KCdPS₄ (No. 82) by HSE06 => density 2.432 g/cc, mean distance to the closest neighbouring atom 2.262 Å, lattice constant a 6.838 Å, c-axis length 9.074 Å, mean distance between the potassium site and the 4 closest atoms 3.056 Å
YLu₂Sc₃Pd₆ (No. 71), uniaxial strain ε = +1% along [001] by HSE06 => theoretical band gap 0.00 eV
BaAl2ZrO6 (R32), at 12 GPa by r2SCAN => (V − V0)/V0 -5.691 %
CaPbTeO₆ (No. 149) by PBEsol => volume per atom 14.1 A^3/atom
Ga₂TeS (No. 160), uniaxial ε_[11̄00] = -3%, ε⊥ = 0 by HSE06+D3 => theoretical band gap 1.26 eV
C₁₈H₁₀O₂ (No. 14) by r²SCAN+D3(BJ) (remark: without LO-TO splitting) => top zone-centre optical mode 3217 1/cm
TaNi₄Al₅ (No. 123) by MACE-MPA-0 (machine-learned potential) => bulk modulus B 174 GPa
In₅AlP₆ (No. 6), +2.25% biaxial strain in (010), no Poisson relaxation by PBEsol => hole effective mass (harmonic mean over directions) 0.129 m_e, E_strain 12.12 meV atom⁻¹, mean biaxial stress (tension positive) 3.385 GPa